* 1L arsenene/Sn(101) interface: r2SCAN+rVV10 ideal work of separation (unrelaxed) 0.391 J/m^2, vertical distance between the monolayer and the surface 3.012 angstrom, WF of the contact 4.178 eV, E_vac(with sheet) − E_vac(without sheet) 0.098 eV
* Ti3Co on amorphous ZrO2: r2SCAN with HSE06 band edges (remark: a learned potential made the glass; doubtful) Schottky barrier Φ_p 4.211 eV
* monoclinic Nb2Se3(10-1)/triclinic HfZrO4(101) [baddeleyite (-101)] contact: r2SCAN+rVV10 with HSE06 band edges (remark: this method failed a lab check: a barrier's change between two metals on one substrate) Schottky barrier Φ_n 2.13 eV, Schottky barrier Φ_p 3.24 eV
* monoclinic ScAl3N4(010) [wurtzite (11-20)]/rhombohedral MgAl2Se4(0001) junction: r2SCAN+rVV10 work per unit area to separate the interface into two free surfaces 0.31 J/m^2, closest atomic contact across the interface 2.99 angstrom, interface dipole 0.11 eV
* 1L SnO/Ni(100) interface: r2SCAN+rVV10 ideal work of separation (unrelaxed) 1.964 J/m^2, vertical distance between the monolayer and the surface 2.157 angstrom, WF of the contact 5.005 eV, E_vac(with sheet) − E_vac(without sheet) -0.977 eV
* Zn0.9375Cd0.0625Te/Hg0.25Mg0.75Se on ZnSe0.0625Te0.9375(001): HSE06+SOC conduction-band offset (second layer minus the first layer) -0.961 eV, valence-band offset (first layer minus the second layer) 1.180 eV, calculated bandgap of the first layer 1.919 eV, calculated bandgap of the second layer 2.138 eV
* F-43m CdS(100) on F-43m CdSe(100), fit 4: r2SCAN+rVV10 reversible work per unit area to separate the interface into two free surfaces 1.86 J/m^2, minimum atom–atom separation across the interface 2.55 angstrom, interface dipole 0.17 eV
* Pnma LaRhO3(100) on F-43m SiGe(110): r2SCAN+rVV10 with HSE06 band edges valence-band offset (film minus the substrate) -1.27 eV, conduction-band offset (film minus the substrate) -0.13 eV
* CsCl-type TbZn(110)/rhombohedral PdCoO2(01-12) junction: r2SCAN+rVV10 work per unit area to separate the interface into two free surfaces 3.21 J/m^2, closest atomic contact across the interface 2.14 angstrom, contact potential difference -1.41 eV
* a-Si0.8Ta0.2O2.1 gate dielectric on InGaAs2: dielectric-dependent PBE0 (remark: a learned potential made the glass; this method failed its lab check) calculated forbidden gap width of the dielectric 8.244 eV
* ZnTe(110)–YAu interface: r2SCAN with HSE06 band edges (remark: this method failed its lab check) Schottky barrier Φ_n 0.64 eV, Schottky barrier Φ_p 1.32 eV
* β-Al0.5In0.25Ga1.25O3/β-Al0.75Ga1.25O3 heterojunction, pseudomorphic on β-Al0.75Ga1.25O3(001): a dielectric-dependent hybrid+SOC conduction-band offset (second layer minus the first layer) 0.512 eV, calculated bandgap of the first layer 5.264 eV, calculated bandgap of the second layer 5.937 eV
* tetragonal AgAlS2(101)/orthorhombic SrSnO3(010) junction: r2SCAN+rVV10 work per unit area to separate the interface into two free surfaces 1.44 J/m^2, closest atomic contact across the interface 1.75 angstrom, interface dipole 1.06 eV
* AlN(10-10)–RhO2 interface: r2SCAN meta-GGA interface energy E_int -2.49 J/m^2
* Ibam SiS2(010) on I41/amd TiO2(112): r2SCAN+rVV10 with HSE06 band edges valence-band offset (film minus the substrate) 1.43 eV, conduction-band offset (film minus the substrate) 1.71 eV
* rock-salt NdSb(100)/tetragonal BPO4(100) contact: r2SCAN+rVV10 with HSE06 band edges (remark: this method failed a lab check: a barrier's change between two metals on one substrate; 4f levels left out) Schottky barrier Φ_n 1.14 eV, Schottky barrier Φ_p 8.49 eV